Calculated properties

- AuNaTe (F-43m): GGA-PBEsol compression modulus 46 GPa
- SrPbSn2O6 (Imm2): GGA-PBEsol compression modulus 152 GPa
- ordered Cd0.4Hg0.6S (R3m): r²SCAN lowest optical phonon frequency at Γ (imaginary shown as negative) 18.83 1/cm, average lattice thermal conductivity at 300 K 1.191 W/(m K), κL (⊥ c, 300 K) 1.384 W/(m K), orientation-averaged phonon thermal conductivity at 300 K for isotopically pure material 1.201 W/(m K)
- MgZnCdO3 (P1): WC mean atomic volume 13.3 Å³/atom
- Cu2La6SiGeSe14 (P3): PET-MAD-S 1.6 (machine-learned potential) Hill shear modulus 24.67 GPa, Hill-averaged Young's modulus 63.80 GPa, highest zone-center phonon frequency of the computed cell 433.3 1/cm, ΔE_mix vs. P63 La3CuSiSe7 and P63 La3CuGeSe7 0.108 meV per atom, Voigt-Reuss-Hill Poisson ratio ν_VRH 0.293, aggregate compressional wave velocity VP 3.809 km s⁻¹
- Ba2MnTeO6 (Fm-3m): rVV10+SOC (remark: not the ground state) calculated Eg 0.17 eV
- VW2C2Si (Cm): GGA-PBEsol aggregate compressional wave velocity VP 5.769 km s⁻¹, vt (polycrystal) 3.118 km s⁻¹, Debye temperature derived from elastic moduli 461.3 K
- TiTa4 (R-3m): TM N(E) within ~0.2 eV of EF 1.545 states/eV per atom
- CoTlF6 (R-3): PET-OMat-S (machine-learned potential) Hill shear modulus 22.09 GPa, Hill-averaged Young's modulus 50.61 GPa, elastic constant C11 44.73 GPa, elastic constant C12 -2.41 GPa, elastic constant C13 21.41 GPa, elastic constant C33 67.40 GPa
- TiSi2C3 (P3m1): DFT-LDA (remark: doubtful) electron effective mass 0.94 mₑ
- Zn3Mg2Se3TeS (Cm): HSE mean atomic volume 24.8 Å³/atom
- Al4NiPtRh2 (R-3m): PET-OMat-S (machine-learned potential) mean atomic volume 13.5 Å³/atom